Calculated properties

Calculations on tetragonal Li3AuO3 (P42/mnm, No. 136) with HSEsol yield a calculated band gap of 3.8 eV.

Calculations on orthorhombic Nb4O5 (Cmmm, No. 65) with DFT-PBE yield a shear modulus μ of 108 GPa and a Young modulus of 277 GPa.

Calculations on rhombohedral TlSbF6 (R-3m, No. 166) with DFT-HSE06 yield a cell volume per atom of 18 Å³/atom.

Calculations on cubic RbNaSiF6 (F-43m, No. 216) (start: r²SCAN) with GW (G₀W₀@r2SCAN) yield a calculated band gap of 12.7 eV.